Simulation summary

We ran DFT-PBEsol on CN2NbTa2 (Pm) and found that its lattice constant a is 5.172 Å, its lattice constant b is 2.908 Å, its lattice constant c is 5.253 Å, its density is 11.94 g/cm³, its mean distance to the nearest neighbour is 2.083 Å and its β of the conventional cell is 119.4 °.
When TeBr2 (P42/mnm) (at 4 GPa) is calculated with r2SCAN+D4, the volume is 33.8 Å³ per atom.